Computed values

* In-Ga-Zn oxide (amorphous, 1:1:2 metal atomic ratio), O atom (bonded to 3 In and 1 Zn at 1.97 to 2.33 Å), defect-free, quenched sample 4: r2SCAN with semicore states (remark: such values missed their lab check; a learned potential made the glass) nuclear quadrupole coupling constant C_Q of ¹⁷O 1.85 MHz
* amorphous In-Ga-O with In:Ga = 1:1, O atom (bonded to 2 In and 1 Ga; to 3 In and 1 Ga without the defect; 2.35 Å from the defect) at an O vacancy (charge +2; the missing O was bonded to 3 In and 1 Ga; nearest metals Ga at 2.0 Å, In at 2.3 Å, In at 2.5 Å, In at 2.7 Å and In at 3.3 Å): HSE06 on r2SCAN geometries (remark: such values missed their lab check; a learned potential made the glass) nuclear quadrupole coupling constant C_Q of ¹⁷O 5.35 MHz